Calculated properties

Task: estimate the r2SCAN+rVV10 result for the band of the symmetric Mo-Si stretch of SiH bonded to three Mo (one mode per cell) at the reacting site after the step SiH4 → SiH3* + H* on pristine Mo(110) slab (1.1 nm² cell) (remark: the product may have lower forms).
Answer: avg. bond length (stretching bonds) 2.536 angstrom and k_∥ (Cartesian, interatomic, along the bond) 5.2 eV/Å²

Q: What does r2SCAN give for a single B atom inserted into amorphous Ta4N5 (in one cell, at the highest saddle of the easiest endless path, with nearby atoms N 1.44, N 1.55, Ta 2.41, Ta 2.47, Ta 2.71 Å away, without zero-point energy) (remark: not checked against measurements; a most stable site has a host atom moved to another place, and a lower one may have been missed; for H in metallic glasses such barriers are mostly above the measured ones; a learned potential made the glass)?
A: The activation energy for diffusion is 2.50 eV.